{"formula": "hydroxylated monoclinic-phase HfO₂ (001), bridging OH site density 7.6 per nm²", "case": "reaction O-H* + MgCp2 → O-Mg(C5H5)* + CpH (first ligand exchange), 1.06 nm² cell", "xc": "RPBE//r²SCAN+rVV10", "remark": "not checked against measurements", "adsorption energy before reaction (negative if bound) [eV]": 0.74, "reaction energy (from the separated reactants to the separated products) [eV]": -0.62, "reaction energy (from the separated reactants to the separated products, at the best site found) [eV]": -1.19, "reaction energy (from the separated reactants to the adsorbed products, before desorption) [eV]": -0.29, "desorption energy of the gaseous product [eV]": -0.33}
{"formula": "zinc telluride", "case": "Ni_Zn center, net spin 2 μB at charge 0 and 1 μB at charge -1", "xc": "r²SCAN", "remark": "such values missed their lab check", "relaxation energy (charge 0, from the geometry of charge -1) [eV]": 0.14, "Huang Rhys factor (charge 0, from the geometry of charge -1)": 12, "effective phonon energy (charge 0, along the 0/-1 configuration coordinate) [meV]": 11, "relaxation energy (charge -1, from the geometry of charge 0) [eV]": 0.14, "Huang Rhys factor (charge -1, from the geometry of charge 0)": 11, "effective phonon energy (charge -1, along the 0/-1 configuration coordinate) [meV]": 11}
{"formula": "H₂(ads) → 2 H(ads) on the Ru(101̄5) surface with a preadsorbed Me-amd coverage of 2.4 nm⁻²", "case": "1.69 nm² cell, Me-amd: N,N'-dimethylacetamidinate", "xc": "r²SCAN+rVV10//rev-vdW-DF2", "remark": "the same calculation in rev-vdW-DF2 missed its lab check on clean surfaces' barriers", "reverse activation barrier from the separately adsorbed products [eV]": 1.00}
{"formula": "reaction Al(C₂H₅)₃* → Al(C₂H₅)₂* + C₂H₅* on Al-terminated θ-CuAl₂(001) precovered with 1.1 hfac per nm²", "case": "1.83 nm² cell, hfac: hexafluoroacetylacetonate", "xc": "r²SCAN+rVV10//rev-vdW-DF2", "remark": "the same calculation in rev-vdW-DF2 missed its lab check on clean surfaces' barriers; the surface itself rearranges", "activation barrier from the adsorbed reactant [eV]": 0.29, "energy of the transition state relative to the gas-phase reactant [eV]": -1.13}
{"formula": "reaction [Zr(OH)₄(H₂O)₂] + C₄H₄O₄ ⇌ [Zr(C₄H₂O₄)(OH)₂(H₂O)₂] + 2 H₂O in aqueous solution", "case": "ligand, in any protonation state: maleate", "xc": "ωB97M-V/SMD//B3LYP-D4 with 12 explicit outer waters", "remark": "not checked against measurements, and ωB97M-V/SMD's mean absolute error on binding constants is 2.5 log units", "log10 of the equilibrium constant at 25 °C": 8.2, "standard Gibbs energy of reaction at 25 °C [kJ/mol]": -46.9}
{"formula": "alpha-quartz silica", "sg": "P3₂21", "case": "F_O-Sn_Si pair, net spin 1 μB at charge 0 and 0 μB at charge -1, in a metastable form at charge 0", "xc": "HISS", "remark": "it has rearranged away from the named sites; one vibration describes it poorly; such barriers missed their lab check, and real ones can be far lower", "classical capture barrier from the configuration-coordinate curves (electron capture at charge 0) [eV]": 1.26, "Marcus capture barrier (electron capture at charge 0) [eV]": 0.91, "Marcus capture barrier (hole capture at charge -1) [eV]": 1.87}
{"formula": "amorphous Al₃O₃N network", "case": "reaction Al-O + NH3 → Al-NH2 + H-O of one molecule with one Al-O bond, lowest found in a search over such bonds", "xc": "PBE0-D3(BJ) on r²SCAN+rVV10 geometries", "remark": "barely checked against measurements; a learned potential made the glass; probably about 0.2 eV too low, to judge by coupled cluster on molecules; the search is unsure in glasses with a metal; the attacked bond doesn't fully break; a higher saddle may lie on the way", "transition-state energy (relative to the free gas and the empty glass) [eV]": 0.79}
{"formula": "NaCl-type Al₀.₆₇Sc₀.₃₃N with 4.17% Zn and 4.17% Hf substitution on the cation sublattice", "case": "stress-free, one quasi-random Al28Sc16Hf2Zn2N48 cell", "xc": "HSE06 on r²SCAN+rVV10 geometries", "remark": "this method missed its lab check", "calculated band gap (counting any defect levels) [eV]": 2.43}
{"formula": "F at an O vacancy near the interface of SiO₂ with Si-strained Si₀.₇₅Ge₀.₂₅(001)", "case": "5.6 Å into the amorphous SiO2 from interface 1", "xc": "r²SCAN", "remark": "one site in one model; not checked against measurements", "binding energy (positive if bound) relative to interstitial F 5.3 Å into the amorphous SiO2 (Fermi level at the VBM of Si0.75Ge0.25) [eV]": 1.75, "binding energy (positive if bound) relative to interstitial F 5.3 Å into the amorphous SiO2 (Fermi level at mid-gap of Si0.75Ge0.25) [eV]": 1.18, "binding energy (positive if bound) relative to interstitial F 5.3 Å into the amorphous SiO2 (Fermi level at the CBM of Si0.75Ge0.25) [eV]": 0.70}
{"formula": "IGZO", "sg": "P2/m", "case": "Oᵢ-Oᵢ pair, with its cations ordered, net spin 0 μB at charge 0 and 1 μB at charge -1, in a metastable form at charge 0", "xc": "r²SCAN", "remark": "a lower electronic state was found; it has rearranged away from the named sites; one charge is never the lowest (negative U); the pair isn't bound at some charges; from an extrapolated curve; such values missed their lab check", "relaxation energy (charge -1, from the geometry of charge 0) [eV]": 3.81}
{"formula": "gas-phase ligand exchange Ru(acac)2(CO)2 + SiH(CH3)3 → RuH(acac)(CO)2 + Si(CH3)3(OC(CH3)(CHC(CH3)(O)))", "case": "acac: acetylacetonate", "xc": "ωB97X-D3(BJ)", "activation entropy at 298 K and 1 bar (from separated reactants, singlet path) [J/(mol K)]": -187.3, "zero-point contribution to the activation enthalpy (from separated reactants, singlet path) [kJ/mol]": 3.8}
{"formula": "gaseous Zn(iPr)", "case": "name: isopropylzinc", "xc": "binary-encounter-Bethe (BEB) theory on G0W0 levels//ωB97X-D3(BJ)", "remark": "not checked against measurements", "total electron-impact ionization cross section at 50 eV [Å²]": 11.9, "total electron-impact ionization cross section at 70 eV [Å²]": 12.5, "total electron-impact ionization cross section at 100 eV [Å²]": 12.2, "total electron-impact ionization cross section at 200 eV [Å²]": 10.0, "total electron-impact ionization cross section at 500 eV [Å²]": 6.20, "total electron-impact ionization cross section at 1000 eV [Å²]": 3.90}
{"formula": "reaction SiH2I2* → SiH2I* + I* on Si-terminated PtSi(011) (axes b < a < c) precovered with 4.4 PF3 per nm²", "case": "1.58 nm² cell", "xc": "harmonic transition-state theory on RPBE//rev-vdW-DF2", "remark": "the layer has a lower arrangement that the search missed; the surface itself rearranges; the layer rearranges into a higher form than its reference, and a lower one may exist; the search may have missed a lower arrangement of the layer; any barrier to entering the layer is left out", "log10 of the reaction probability per collision from the gas (300 °C, if the layer doesn't block it)": -22.7}
{"formula": "clean AlN(000-1)-2×2 with Al adatoms", "case": "reaction N2H4(g) → N2H3* + H* (dissociative adsorption; N2H3 goes to the Al adatom and H to the N rest atom) at an adatom and the nearest rest atom (bare Al and bare N), 1.00 nm² cell", "xc": "r²SCAN+rVV10", "remark": "this method missed its lab check on barriers", "activation barrier (from the adsorbed state) [eV]": 0.58, "transition-state energy (relative to the separated reactants) [eV]": -1.66, "reverse barrier [eV]": 1.49}
{"formula": "amorphous form of Ga₂O₃", "case": "O atom (bonded to 3 Ga; 2.76 Å from the defect) at an O vacancy (charge +2; the missing O was bonded to 3 Ga; nearest metals Ga at 2.2 Å, Ga at 2.5 Å, Ga at 2.5 Å, Ga at 3.0 Å and Ga at 3.6 Å)", "xc": "LAK on r²SCAN geometries", "remark": "such values missed their lab check; a learned potential made the glass; the sign means little, as η is near 1", "quadrupole coupling C_Q of ¹⁷O [MHz]": -5.28}
{"formula": "subsurface P interstitial at the Si-terminated (112) surface of tetragonal WSi₂", "case": "1.2 P atoms/nm², most stable site up to 2.15 Å deep", "xc": "r²SCAN+rVV10 on rescaled rev-vdW-DF2 geometries", "remark": "the same calculation in rev-vdW-DF2 missed its lab check on pure metals; a host atom moved far off its site; metastable, as a structure with a displaced host atom lies over 1 eV lower", "absorption energy (P taken from gaseous PH3 minus 3/2 H2, negative if exothermic) [eV]": 3.96, "energy relative to P on the surface [eV]": 4.99}
{"formula": "c-boron nitride", "case": "Mn_B center, net spin 1 μB at charge +1 and 2 μB at charge 0, in a metastable form at charge 0", "xc": "r²SCAN", "remark": "a lower electronic state was found; such values missed their lab check", "relaxation energy (charge +1, from the geometry of charge 0) [eV]": 0.66, "Huang Rhys factor (charge +1, from the geometry of charge 0)": 12, "effective phonon energy (charge +1, along the +1/0 configuration coordinate) [meV]": 49, "relaxation energy (charge 0, from the geometry of charge +1) [eV]": 0.60, "Huang Rhys factor (charge 0, from the geometry of charge +1)": 10, "effective phonon energy (charge 0, along the +1/0 configuration coordinate) [meV]": 48}
{"formula": "vacant Si site near the boundary between Si₃N₄ and a Si(111) substrate", "case": "0.7 Å into the Si from interface 1, at a site bonded to 1 N + 3 Si", "xc": "TASK", "remark": "one site in one model; the defect moves or rebonds away from this site; includes a wider rearrangement of the stack; the same calculation in HSE06 missed its lab check", "transition level above valence band of Si (+2/+1) [eV]": 0.01}
{"formula": "an extra Zn atom in amorphous Ta3N5", "case": "charge +2, mean over cells", "xc": "r²SCAN", "remark": "a learned potential made the glass", "Bader charge of Zn (at the transition state of migration) [e]": 1.09, "net spin moment (at the transition state of migration) [μB]": 0.0, "distance from Zn to its nearest atom (at the transition state of migration) [Å]": 1.88, "strain energy of the glass (at the transition state of migration) [eV]": 2.49}
{"formula": "gallium arsenide", "case": "Be_Ga-Va_As pair, charge +1, spin 1/2, about Cs symmetry, nucleus: As with 4 Ga at 2.45 to 2.47 Å, 2.46 Å from the atom with the most spin, mean of 2 alike", "xc": "r²SCAN on HSE06 geometries", "remark": "this charge is never the stable one", "quadrupole coupling eQVzz/h of ⁷⁵As [MHz]": 28.0, "net spin on the atom (in its Voronoi cell) [electrons]": 0.039}
{"formula": "Ga on As's site near the interface of Al2O3 on In0.5Ga0.5As(110)", "case": "9.1 Å into the In0.5Ga0.5As from interface 2, the lower (110) face of In0.5Ga0.5As against Al2O3, at a site bonded to 2 Ga + 2 In", "xc": "HSE06", "remark": "one site in one model", "net spin moment (charge state -1) [μB]": 1, "length of the Ga atom's shortest bond, to Ga (charge state -1) [Å]": 2.402, "intrinsic atomic orbital (IAO) charge of the Ga atom (charge state -1) [e]": -0.33, "largest Hirshfeld spin of one atom, on Ga (charge state -1) [μB]": 0.23}
{"formula": "ordered Ga₀.₅Al₀.₅Sb", "sg": "P4̄m2", "case": "Sr_Al center, an ordered alloy, with the pure elements as reservoirs", "xc": "rev-vdW-DF2 with HSE06 band edges", "remark": "not converged with the cell's size; not checked against measurements", "formation energy with Fermi level in mid gap [eV]": 0.68, "most stable charge with Fermi level in mid gap [e]": -1}
{"formula": "Hf adatom at a close-packed Rh(100) step", "xc": "transition-state theory on RPBE with PBEsol's prefactor", "remark": "the same calculation in r2SCAN+rVV10 missed its lab check on barriers", "rate per path of hopping along the step's foot (25 °C) [s⁻¹]": 200, "rate per path of hopping along the step's foot (100 °C) [s⁻¹]": 22000, "rate per path of hopping along the step's foot (250 °C) [s⁻¹]": 4.5e+06, "rate per path of hopping along the step's foot (400 °C) [s⁻¹]": 8.7e+07}
{"formula": "amorphous form of In₂O₃", "case": "O atom (bonded to 4 In; 3.00 Å from the defect) at interstitial H (charge +1; as a hydroxyl; nearest metals In at 2.4 Å, In at 2.7 Å, In at 2.8 Å, In at 2.9 Å and In at 3.7 Å)", "xc": "LAK on r²SCAN geometries", "remark": "such values missed their lab check; a learned potential made the glass", "quadrupole coupling C_Q of ¹⁷O [MHz]": 2.19}
{"formula": "amorphous mixed oxide of indium, gallium and zinc in the atomic proportions 1:4:1", "case": "O atom (neighbours Ga at 1.89 Å (which has 4 O), Ga at 1.96 Å (4 O), Ga at 1.98 Å (4 O), Zn at 2.19 Å (4 O); 3.83 Å from the defect) at an O vacancy (charge +2; the missing O was bonded to 3 Ga; nearest metals Ga at 2.4 Å, Ga at 2.8 Å, Ga at 2.9 Å, Ga at 3.2 Å and Ga at 3.3 Å), 1 eV broadening, energy scale calibrated to ZnO's measured peak", "xc": "r²SCAN with a full core hole", "remark": "not checked against measurements; a learned potential made the glass; includes a lasting rearrangement of the glass", "peak cross-section of the O K-edge absorption (1st of 2 peaks) [Mb]": 1.54, "peak cross-section of the O K-edge absorption (2nd of 2 peaks) [Mb]": 0.96}
{"formula": "saddle point for the gas-phase RhClF₅ + HCl → RhCl₂F₄ + HF protonolysis reaction", "case": "quartet path", "xc": "ωB97X-D3(BJ)", "Rh-F distance (breaking bond) [Å]": 2.67, "Rh-F Mayer bond order (breaking bond)": 0.15, "H-Cl distance (breaking bond) [Å]": 2.31, "H-Cl Mayer bond order (breaking bond)": 0.05, "Rh-Cl distance (forming bond) [Å]": 2.93, "Rh-Cl Mayer bond order (forming bond)": 0.29}
{"formula": "first-order saddle point for formation of Nb(CH₂)(CH₃)₂Cl₂ and OH from Nb(CH₃)₃Cl₂ and atomic O via gas-phase abstraction", "case": "triplet path", "xc": "ωB97X-D3(BJ)", "C-H distance (breaking bond) [Å]": 1.27, "C-H Mayer bond order (breaking bond)": 0.56, "O-H distance (forming bond) [Å]": 1.27, "O-H Mayer bond order (forming bond)": 0.43}
{"formula": "Re substitutional at the In site of freestanding single-layer InSe", "xc": "rev-vdW-DF2", "remark": "a lower bound, as the guest's own compounds aren't counted; not checked against measurements", "formation energy when neutral (In-rich, with Re from hcp Re) [eV]": 3.88, "formation energy when neutral (Se-rich, with Re from hcp Re) [eV]": 2.99}
{"formula": "copper", "sg": "Fm3̄m", "case": "cleavage fracture on a (111) plane decorated with S_Cu substitutional defects, 18.09 S per nm² or 1 per primitive cell of the plane, neutral cell, cut between atomic planes 2.06 Å apart, with S on the relaxed surface after cleaving", "xc": "r²SCAN", "work function (of the face with S) [eV]": 5.20}
{"formula": "product complex for the gas-phase ligand-exchange reaction RuCl₂(CO)₃ + Al(CH₃)₃ → Ru(CH₃)Cl(CO)₃ + Al(CH₃)₂Cl", "case": "singlet", "xc": "ωB97X-D3(BJ)", "Al-Cl distance (bond that the reaction forms) [Å]": 2.28, "Al-Cl Mayer bond order (bond that the reaction forms)": 0.64}
{"formula": "indium phosphide", "sg": "F4̄3m", "case": "ordered substitutional alloy with B occupying 1/8 of the In sites, neutral In7BP8 cell of symmetry F-43m, in shear on (111) along [11-2], other stresses relaxed", "xc": "PBEsol", "true shear stress (at 21% shear strain) [GPa]": 3.43, "true shear stress (at 24.5% shear strain) [GPa]": 3.59, "true shear stress (at 28% shear strain) [GPa]": 3.66, "true shear stress (at 29.8% shear strain) [GPa]": 3.65, "true shear stress (at 31.5% shear strain) [GPa]": 2.19}
{"formula": "O-vacancy–2H complex near the interface of a HfO₂/SiO₂ bilayer on Si₀.₇₅Ge₀.₂₅(001) strained to Si", "case": "2.8 Å into the amorphous SiO2 from interface 1, the upper (001) face of Si0.75Ge0.25 against SiO2", "xc": "HISS", "remark": "one site in one model; not checked against measurements", "binding energy (positive if bound) relative to 2 free H atoms (charge 0 before and after) [eV]": 7.08, "binding energy (positive if bound) relative to 2 free H atoms (Fermi level at the VBM of Si0.75Ge0.25) [eV]": 7.08, "binding energy (positive if bound) relative to 2 free H atoms (Fermi level at mid-gap of Si0.75Ge0.25) [eV]": 7.08, "binding energy (positive if bound) relative to 2 free H atoms (Fermi level at the CBM of Si0.75Ge0.25) [eV]": 7.08}